According to optPBE-vdW, Al substituting for Si (site 2 of 3) in Mg9Si5 [P63/m] (1 in 10) has a density of states within about 0.4 eV of the Fermi level of 0.217 states/eV per atom.

At the HSE06 level, beryllium substituting for cobalt in C15 NbCo₂ [Fd-3m, No. 227] (1 in 16) shows a density of states within about 0.4 eV of the Fermi level of 0.776 states/eV per atom.

According to PET-OMat-S (machine-learned potential), the (010) surface of Pt₆Ge₃Si [Amm2, No. 38] (7.0 Å film) has a surface energy of 0.96 J/m².

According to DD-r2SCANH, aluminum substituting for indium in CuInCl₄ [I-4, No. 82] (20% Al) has a calculated gap between filled and empty levels of 4.213 eV.

At the SCAN+rVV10 level, the (11-20) surface of Sn₂Ge₃SeTe₄ [R3m, No. 160] (6.5 Å film) (remark: doubtful: the cell's symmetry or starting geometry may have kept it from a lower structure) shows an ionization potential of 5.03 eV.

According to HSE06, the (110) surface of Au₃In₃Sn₂ [Pmm2, No. 25] (9.5 Å film) has a calculated band gap of 0.00 eV.

At the r2SCAN level, HfTi₅Co₄Li₆ [Amm2, No. 38] shows a calculated band gap of 0.00 eV.

At the optB88-vdW level, bismuth substituting for antimony in Hf₅GaSb₃ [P6₃/mcm, No. 193] (1 in 12) (remark: doubtful: it includes the strain energy of another functional's geometry) shows a substitution energy of 0.90 eV.